Calculated properties

compound & space group & method & mean distance from the Pd site to its 6 nearest neighbours [Å] \\
\hline
monoclinic Pd$_{2}$Ge$_{2}$TeSe & P2$_{1}$ & r2SCAN & 2.588 \\
PdPt2Al4 & C2/m & PBEsol & 2.569 \\